Compound; Symmetry; Case; Functional; Remark; Anisotropic component (A∥ − A_iso)/2 of the ⁹¹Zr hyperfine tensor [MHz]
monoclinic ZrO2; P21/c; Nb on Zr's site next to Sc on Zr's site, charge -1, spin 1/2, about C1 symmetry, nucleus: Zr with 7 O at 2.06 to 2.27 Å, 3.32 Å from the atom with the most spin; DD-PBE0 on HSE06 geometries; "hardly checked against measurements for such a metal; the isotropic part lacks core polarization"; -0.39
ordered Hf0.5Zr0.5O2; Pc; Ga replacing Hf paired with N replacing O, polar orthorhombic phase, Hf and Zr in alternate (001) planes, charge -1, spin 1/2, on the O site with 2 Hf and 1 Zr at a mean 2.11 Å, about C1 symmetry, nucleus: Zr with 6 O at 2.02 to 2.31 Å and 1 N at 2.25 Å, 2.25 Å from the atom with the most spin; PBEsol on HSE06 geometries; "this charge is never the stable one; the isotropic part lacks core polarization"; -0.77